Within optB88-vdW, tetragonal BrCa₂ClH₂ (P4mm, no. 99) is found to have a calculated smallest direct gap of 4.096 eV.
Within DFT-PBEsol, 8H-ZnS (P63mc) (+2% biaxial strain in the (0001) plane, other dimensions held) is found to have a mean distance to the nearest neighbour of 2.342 Å, a shortest distance from S to its first shell of neighbours of 2.340 Å and a longest distance from S to its first shell of neighbours of 2.356 Å.
beta-HgS (F4̄3m, no. 216) was studied in BLYP, where its bulk modulus equals 41 GPa. In experiments on HgS (phase not stated), the bulk modulus is 68.6 GPa.
Within MACE-MPA-0+D3(BJ) (machine-learned potential), monoclinic HfO₈SiSn₂ (C2, no. 5) is found to have a lowest optical phonon at the zone centre (negative if imaginary) of 47.91 cm⁻¹.
orthorhombic Fe₂Ni₃Pd₂Ru (Pmm2, no. 25) (-1.5% biaxial strain in the (010) plane) was studied in DFT-PBE, where its density of states within about 0.2 eV of the Fermi level equals 1.081 states/eV per atom, its spin polarisation near the Fermi level equals -8.70 %, its largest spin moment on one atom equals 3.011 μB, its energy relative to the unstrained cell equals 5.099 meV/atom and its mean in-plane stress, positive in tension equals -4.141 GPa.
K2TaNbO6 (Fm-3m) was studied in SevenNet-0 (machine-learned potential), where its bulk modulus equals 175 GPa.
Mo4Cr2CN5 (P3m1) (-3.6% biaxial strain in the (0001) plane) was studied in SevenNet-0 (machine-learned potential), where its volume equals 9.3 Å³/atom.
Within SevenNet-l3i5 (machine-learned potential), orthorhombic HfSi₆Ti₄Zr₅ (Amm2, no. 38) is found to have a volume of 17.6 Å³/atom.
MnFePt6 (P4/mmm) was studied in SevenNet-l3i5 (machine-learned potential) (remark: without LO-TO splitting), where its highest zone-center phonon frequency equals 225 cm-1.
Within DFT (LDA), cubic CTi is found to have a bulk modulus of 284 GPa. When it is measured, the bulk modulus is 242 GPa (cubic, polycrystal, 293 K).
SnSrHf2O6 (P4/mmm) was studied in DFT-PBEsol, where its density equals 7.865 g/cm³, its mean distance to the nearest neighbour equals 2.224 Å, its lattice constant a equals 4.113 Å, its lattice constant c equals 8.230 Å and its mean distance from the Sn site to its 12 nearest neighbours equals 2.928 Å.
Within DFT (r2SCAN), monoclinic LuO₇Si₂Y (C2, no. 5) (+0.8% uniaxial strain along [001]) is found to have a lattice constant a of 6.816 Å, a lattice constant b of 8.884 Å, a lattice constant c of 4.771 Å, a density of 5.076 g/cm³, a mean distance to the nearest neighbour of 1.738 Å and a shortest distance from Y to its first shell of neighbours of 2.238 Å.